First-principles data

An O atom (in C2H5O; bonded to C, and to Si of the surface) of reacted Si(OEt)4 (split into C6H15O3Si (on O) and C2H5O (on Si)) on dehydrated a-SiO2 (strained, exposed Si sites, 1.4 free OH nm⁻²) (at a coverage of 0.69/nm²) was studied in r²SCAN+rVV10 (remark: one small patch, and a learned potential made the glass; the surface is metastable, as it has a lower form; other products may be lower), where its bond length O-C equals 1.43 Å, its bond length O-Si (to the surface) equals 1.62 Å and its height above the adsorbate-free surface's top heavy atom equals 0.0 Å.